According to rev-vdW-DF2, atomic P on the stepped Ru(10-15) surface (1.0 P atoms/nm², most stable site) has a signed vertical distance of P above the clean slab's top atoms of 0.35 angstrom, a shortest P–Ru distance of 2.36 angstrom and a QTAIM charge of P of -0.24 e.